DFT results

Na4LiBi5 (P4/mmm, No. 123)
functional: r2SCAN+rVV10
density of states at the Fermi level with spin-orbit coupling: 0.28 per eV per atom

MgZn4Bi (F-43m, No. 216)
functional: r²SCAN
density of states at the Fermi level with spin-orbit coupling: 0.29 per eV per atom

NiRuPt2 (I4/mmm)
functional: r²SCAN
density of states at the Fermi level with spin-orbit coupling: 1.03 per eV per atom
atomisation energy per atom including spin-orbit effects: 5.25 eV atom⁻¹

Sn4Sb2P (R-3m)
functional: r2SCAN+rVV10
density of states at the Fermi level with spin-orbit coupling: 0.31 per eV per atom